OH-bearing a-SiO2 + 2.8 HF(ads)/nm² in a rearranged geometry, periodic surface cell, 1.45 nm² in area / r²SCAN+rVV10 (remark: a rebuilt layer, which a real surface needn't reach; one patch of a glass that a learned potential made) / lowest unoccupied level of the slab's upper half (relative to vacuum): -2.07 eV